First-principles data

According to PBE0, NbTaK₂O₆ (No. 225) has an energy of mixing from KTaO3 and KNbO3 in the Pm-3m structure of 0.377 meV/atom.